Simulation summary

formula, system, functional, remark, E_f(Si_i) [eV]
Si self-diffusion along the Σ11 (113)[1-10] symmetric tilt grain boundary in diamond-cubic Si, charge 0, r²SCAN, not checked against measurements, 2.51